Simulation summary

compound, space group, theory, result
CaLaAlGaSi₂, "C2/m, No. 12", DFT-r2SCAN, mean distance from Al to its 3 nearest neighbours 2.416 Å; mean distance from Ga to its 3 nearest neighbours 2.413 Å
YAl₃Hf₂N₄, "Cm, No. 8", r²SCAN+D3(BJ), mean distance from Al to its 3 nearest neighbours 2.074 Å; mean distance from Y to its 3 nearest neighbours 2.345 Å